First-principles data

An O atom (bonded to 1 In and 2 Ga; 2.78 Å from the defect) at an O vacancy holding one H (charge +1; as H on metal; the missing O was bonded to 2 Ga and 1 Zn; nearest metals Ga at 1.8 Å, Zn at 1.8 Å, Ga at 2.9 Å, Zn at 3.8 Å and Ga at 3.9 Å) in amorphous InGaZnO4 was studied in r2SCAN (remark: such values missed their lab check; a learned potential made the glass), where its ¹⁷O QCC (C_Q) equals 6.47 MHz and its η_Q equals 0.17.
*AlH2Br → *AlH2 + *Br on Al3Ti(110) (Al-terminated) was studied in optB88-vdW//rev-vdW-DF2 (remark: this method puts whole depositions too far uphill), where its energy of reaction with all species adsorbed separately equals 0.25 eV.
Within r2SCAN with HSE06 band edges, an interstitial Cr atom (Cr(i)) in zinc-blende ZnSe (remark: a lower state may be missing; a further charge may be stable) is found to have a maximum stable charge state of 2 e and a lower limit of the stable charge states of 0.00 e.
Within HSE06 on r2SCAN geometries, an O atom (bonded to 2 In and 1 Zn; to 2 In and 1 Ga without the defect; 1.68 Å from the defect) at interstitial H (charge -1; as a hydroxyl; nearest metals Ga at 2.6 Å, In at 2.7 Å, In at 2.8 Å, In at 2.9 Å and Zn at 2.9 Å) in amorphous 1:4:1 indium-gallium-zinc oxide (remark: such values missed their lab check; a learned potential made the glass; metals trap two of the electrons, and in HSE06 such forms are almost never as stable as charge +1; includes a lasting rearrangement of the glass) is found to have a ¹⁷O QCC (C_Q) of 3.27 MHz.
gaseous TaF5(NMe3) (name: pentafluoro(trimethylamine)tantalum) was studied in ωB97M-V//ωB97X-D3(BJ), where its proportion of N 2p character in the vertically ionised molecular orbital equals 52 %, its proportion of H 1s character in the vertically ionised molecular orbital equals 20 %, its proportion of C 2p character in the vertically ionised molecular orbital equals 12 %, its proportion of F 2p character in the vertically ionised molecular orbital equals 6 % and its root-mean-square orbital radius r_rms of the electron removed by vertical ionization equals 1.8 Å.
the isolated neutral Rb–Ba diatomic system (lowest-energy state found, with respect to the isolated atoms) was studied in scalar-relativistic CCSD(T) (remark: not checked against measurements; less sure, as one determinant describes the pair poorly), where its E_int at R = 0.5 Å equals 2922.8 eV.
Al on Pt's site paired with one Pt vacancy in Pt2Al3 (P-3m1) was studied in r2SCAN + transition-state theory with r2SCAN vibrations (remark: this method missed its lab check on diffusion in compounds; a lower path may exist), where its log10 of the defect diffusion coefficient along the c axis in cm²/s at 300 °C equals -30.6.
The reaction In-O + H2O → In-OH + H-O of one molecule with one In-O bond in non-crystalline In2O3 (avg. over 3 typical bond sites) was studied in r2SCAN+rVV10 (remark: this method missed its lab check on reaction energies; a learned potential made the glass; the search is unsure in glasses with a metal; many such bonds gave no path; at some sites the attacked bond doesn't fully break; at some sites it includes a lasting rearrangement of the glass), where its energy change on reaction, starting from the free gas and the gas-free glass (negative when favoured) equals 0.56 eV.
The reaction [C2F3O2]* + HfCl4 → Cl* + [C2F3O2]HfCl3 at a full inhibitor layer of CF3COOH (bound by CF3COOH + OH* → C2O2F3* + H2O; 3.4 per nm²), less one molecule per cell, on a-SiO2 with a surface OH coverage of 4.1 per nm² (surface cell area 1.45 nm², p = 10 Pa) was studied in transition-state theory on HSE06-D3(BJ)//r2SCAN+rVV10 (remark: not checked against measurements; one patch of a glass that a learned potential made; the slab has a lower form; with estimated vibrations), where its log10(k/s⁻¹) from the adsorbed state at 250 °C equals -0.4.
An O atom (bonded to 1 Ga and 3 Zn; 3.21 Å from the defect) at an O vacancy holding one H (charge +1; as H on metal; the missing O was bonded to 1 In, 1 Ga and 1 Zn; nearest metals Zn at 1.7 Å, Ga at 2.0 Å, In at 2.6 Å, Ga at 3.1 Å and Ga at 3.2 Å) in amorphous 1:3:2 indium-gallium-zinc oxide was studied in r2SCAN (remark: such values missed their lab check; a learned potential made the glass), where its ¹⁷O QCC (C_Q) equals -2.79 MHz and its η_Q equals 0.85.
The reaction N-H* + Mo(cht)(CO)3 → N-Mo(CO)3(cht·H)* (Mo(cht)(CO)3 = tricarbonyl(cycloheptatriene)molybdenum) on amorphous Si3N4 with 4.3 NH2 and 4.3 NH per nm² (1.16 nm² cell) was studied in r2SCAN+rVV10 (remark: this method missed its lab check on barriers; a higher saddle may lie on the way; a lower path may exist; its edge-sharing tetrahedra may be unusually reactive; one patch of a glass that a learned potential made; the slab has a lower form), where its E_a from the adsorbed state equals 1.78 eV and its TS energy relative to separated reactants equals 0.86 eV.
Within r2SCAN+rVV10//rev-vdW-DF2, CH2C(O)CHC(CH2)O* dissociation to CH2CCHC(CH2)O* and O* on NiSi(010) with mixed Ni/Si termination (indexed with b < a < c) (remark: not checked against measurements) is found to have an energy of reaction with all species adsorbed separately of -0.78 eV.
Within LAK on r2SCAN geometries, a Ga atom (bonded to 4 O; 3.73 Å from the defect) at interstitial H (charge -1; as a hydroxyl; nearest metals Zn at 2.5 Å, Ga at 2.5 Å, In at 2.6 Å, Zn at 2.6 Å and Zn at 2.9 Å) in amorphous 1:3:6 indium-gallium-zinc oxide (remark: such values missed their lab check; a learned potential made the glass; metals trap two of the electrons, and in HSE06 such forms are almost never as stable as charge +1; includes a lasting rearrangement of the glass) is found to have a ⁷¹Ga QCC (C_Q) of -15.3 MHz.
Within B2GP-PLYP-D3(BJ)//ωB97X-D3(BJ), the gas-phase dissociation Zn(NHMe)2 → Zn(NHMe) + NHMe (remark: not checked against measurements) is found to have a BDE at 0 K of 3.25 eV.
Within LAK on r2SCAN geometries, an O atom (bonded to 1 In, 1 Ga and 2 Zn; 3.91 Å from the defect) at an O vacancy holding two H (charge +2; as one H on metal and a hydroxyl; the missing O was bonded to 1 In and 3 Zn; nearest metals Zn at 2.0 Å, Zn at 2.0 Å, In at 2.1 Å, Zn at 2.4 Å and Zn at 3.6 Å) in amorphous 1:1:2 indium-gallium-zinc oxide (remark: such values missed their lab check; a learned potential made the glass) is found to have a ¹⁷O QCC (C_Q) of 3.95 MHz.
Within PBEsol (partly with r2SCAN force constants) + T-matrix and Boltzmann transport, a substitutional Sr impurity at the Mg site (Sr(Mg)) in MgO (Fm-3m, #225) (neutral charge state) (remark: the same calculation in r2SCAN missed its lab check) is found to have a 300 K lattice thermal conductivity at a defect density of 1E17 cm-3 of 54.2 W/(m·K), a lattice thermal conductivity at 300 K for a defect concentration of 1 × 10¹⁸ cm⁻³ of 53.9 W/(m·K), a phonon thermal conductivity at 300 K and a defect density of 1 × 10¹⁹ cm⁻³ of 51.3 W/(m·K), a k_ph (300 K, defect conc. 1e20 cm⁻³) of 39.3 W/(m·K) and a κ_ph (T = 300 K, n_def = 1 × 10²¹ cm⁻³) of 18.7 W/(m·K).
the aqueous cleavage of the Ge-N bond of Ge(OH)3-NHGeH3 (a cluster model of germanium oxynitride) by acid hydrolysis with H3O⁺ (3 further explicit waters, etchant at 1 mol/L, associative path) was studied in ωB97M-V/C-PCM//B3LYP-D4 (remark: this method missed its lab check; the change with temperature is unreliable), where its base-10 logarithm of the per-bond Eyring rate in s⁻¹ at 80 °C and an etchant concentration of 1 mol L⁻¹ equals 4.7 and its base-10 logarithm of the per-bond Eyring rate in s⁻¹ at 160 °C and an etchant concentration of 1 mol L⁻¹ equals 4.1.
An O atom (bonded to 1 In, 1 Ga and 1 Zn; 2.90 Å from the defect) at an O vacancy holding one H (charge +1; as H on metal; the missing O was bonded to 1 In and 2 Zn; nearest metals Zn at 1.8 Å, In at 2.0 Å, Zn at 3.0 Å, Zn at 3.1 Å and Ga at 3.1 Å) in amorphous 1:1:4 indium-gallium-zinc oxide was studied in HSE06 on r2SCAN geometries (remark: such values missed their lab check; a learned potential made the glass), where its ¹⁷O QCC (C_Q) equals 5.16 MHz.
A vacant P site (Va(P)) in zinc-blende GaP (F-43m, #216) (charge 0, spin 1/2, about Cs symmetry, nucleus: P with 4 Ga at 2.35 to 2.37 Å, 2.36 Å from the atom with the most spin, mean of 2 alike) was studied in DD-PBE0 on HSE06 geometries (remark: this charge is never the stable one), where its Voronoi spin population of the atom equals 0.036 electrons.
the gas-phase reaction SiH3(NEt2) → SiH4 + EtN=CHMe was studied in ωB97M(2)//PBE0-D3(BJ) (remark: not checked against measurements), where its one-step enthalpic barrier at 298 K equals 303.5 kJ/mol.
the reaction cyclo[CH(SiCl3)CHCHCHCH]* → cyclo[CH(SiCl2)CHCHCHCH]* + Cl* on Si-terminated TiSi(210) (axes b < c < a) was studied in optB88-vdW//rev-vdW-DF2 (remark: not checked against measurements), where its energy of reaction with all species adsorbed separately equals -1.61 eV.
Randomly distributed substitutional Si on Ta sites in Ta (Im-3m, #229) (3.0 defects per 100 lattice sites, static lattice, directionally averaged) was studied in PBEsol + Kubo-Greenwood (remark: not checked against measurements), where its residual resistivity ρ_0 equals 15.6 μΩ-cm and its residual resistivity per unit defect concentration equals 5.2 μΩ cm per % of sites.
The reaction SiH2Cl2(g) → SiHCl2* + H* (dissociative adsorption) at the two atoms of the upper terrace's last dimer (bare Si and bare Si) on rebonded SB steps on clean Si(001)-(2×1) (cell cross-section 4.73 nm² parallel to the surface) was studied in HSE06-D3(BJ)//r2SCAN+rVV10 (remark: r2SCAN+rVV10 missed its lab check on barriers; the steps were kept buckled, though a level form with spins is lower in some methods), where its activation barrier from the adsorbed state equals 0.39 eV, its transition state energy with respect to the isolated reactants equals -0.32 eV, its reverse activation energy equals 2.04 eV and its overall energy barrier (largest rise from any state to a later one) equals 0.39 eV.
The reaction Si-Si + NH3 → Si-NH2 + H-Si of one molecule with one Si-Si bond in Si40C44H60 model of a-SiC:H at 42 at% H (at one 2.39 Å bond picked for a low transition state, with the attacked Si bonded to 2 C and 2 Si, and the leaving Si to 1 H, 2 C and 1 Si at angles of 98°, 116° and 116° to the bond) was studied in r2SCAN+rVV10 (remark: not checked against measurements; the glass is a bond-switching model), where its energy of the pre-reaction complex relative to the gas-phase molecule and the bare glass equals -0.03 eV.
a Si dangling bond (backed by two O and one Si) near the interface of SiO2 on Si(110) (1.4 Å into the amorphous SiO2 from interface 1, total charge 0, reaction: Si• + NH3 → Si-NH2 + H) was studied in HSE06 (remark: one path at one site in one model; the released atom ends up bonded, not free; an end point may not be fully relaxed; more than one step, with one saddle converged; not checked against measurements), where its apparent reaction barrier measured from the isolated neutral dangling bond and gaseous NH3 equals 0.68 eV.
Within optB88-vdW//rev-vdW-DF2, the elementary step CoH* → Co* + H* on Co/Si-terminated CoSi(100) (remark: this method puts whole depositions too far uphill) is found to have an energy of reaction with all species adsorbed separately of 0.42 eV.
Within harmonic transition-state theory on optB88-vdW//rev-vdW-DF2, CH3C(CH2)C(CH2)(CH3)O(ads) → CH3C(CH)C(CH2)(CH3)O(ads) + H(ads) on the Ru(0001) surface (remark: the same calculation in rev-vdW-DF2 missed its lab check on barriers) is found to have a log₁₀ of the forward rate constant k_f (s⁻¹) at 200 °C of 9.3, a log₁₀ of the forward rate constant k_f (s⁻¹) at 300 °C of 10.0, a log₁₀ of the forward rate constant k_f (s⁻¹) at 400 °C of 10.4 and a log10 of the backward rate constant in site⁻¹ s⁻¹ at 300 °C and unit coverages of 7.5.
An O atom (bonded to 1 In, 1 Ga and 1 Zn at 1.86 to 2.09 Å) in amorphous In-Ga-Zn oxide (In:Ga:Zn = 2:2:1) (defect-free, quenched sample 2) was studied in HSE06 on r2SCAN geometries (remark: such values missed their lab check; a learned potential made the glass; the sign means little, as η is near 1), where its ¹⁷O QCC (C_Q) equals -3.67 MHz.
Within r2SCAN, off-center H_Ni in Ni2Si (Pnma, #62) (4c Ni position, closest atom Si at 2.32 Å) (remark: not checked against measurements) is found to have a relative formation energy of H (most stable site = 0) under extreme Ni-rich conditions, at which a native defect forms at no energy cost of 1.51 eV, a relative formation energy of H (most stable site = 0) under extreme Si-rich conditions, at which a native defect forms at no energy cost of 0.00 eV and a formation energy above that of the most favorable H site, for chemical potentials at the middle of their allowed range of 0.23 eV.
Within RPBE on rescaled r2SCAN geometries, interstitial O in Cu (Fm-3m) (most stable site, O next to 6 Cu, O taken from O2 gas) (remark: the same calculation in r2SCAN missed its lab check on heats of solution) is found to have a solution energy E_sol excluding zero-point energy of 0.46 eV and an E_sol incl. r2SCAN ZPE of 0.49 eV.
electron-impact ion-pair formation from gas-phase RhF5 giving RhF4⁺ and F⁻ was studied in r2SCAN-D4//ωB97X-D3(BJ) (remark: not checked against measurements; a ground state's spin is unsure), where its minimum energy thermochemically required for the reaction at 0 K equals 10.86 eV.
A Ga atom (bonded to 4 O; 2.35 Å from the defect) at interstitial H (charge -1; as a hydroxyl; nearest metals Ga at 2.4 Å, In at 2.6 Å, In at 2.7 Å, Zn at 3.3 Å and In at 3.6 Å) in amorphous In-Ga-Zn oxide (In:Ga:Zn = 3:1:2) was studied in LAK on r2SCAN geometries (remark: such values missed their lab check; a learned potential made the glass; it may ionize in a larger cell; metals trap two of the electrons, and in HSE06 such forms are almost never as stable as charge +1), where its ⁷¹Ga QCC (C_Q) equals -18.4 MHz.